[r2SCAN] La2AlSn2 (Immm): n(Sn 5s) per atom summed over filled states = 1.3, centroid of the occupied Sn 5s PDOS (EF = 0) = -7.32 eV, n(Sn 5p) per atom summed over filled states = 2.8, centroid of the occupied Sn 5p PDOS (EF = 0) = -2.26 eV
[r2SCAN] C1 N1 S2 Zr4 (P-3m1): CIE 1976 lightness = 77, CIE 1976 a* coordinate = 0.00, CIE b* = 8, CIE 1976 a,b chroma = 8
[r2SCAN] Ca1 O4 Rb6 (P63mc): Bader partial charge averaged over Rb sites = 0.77 e, Bader partial charge averaged over Ca sites = 1.46 e, Bader partial charge averaged over O sites = -1.52 e
[r2SCAN] Fe2 Hf3 Mn7 (R-3m): formation enthalpy = -0.03 eV atom⁻¹